Within PBE+U, NaCr4Mn3O12 [Im-3] is found to have a formation energy of -2.11 eV/atom.

ZrTiTaN3 [P3m1] was studied in PET-OMat-S (machine-learned potential), where its formation energy equals -1.50 eV/atom.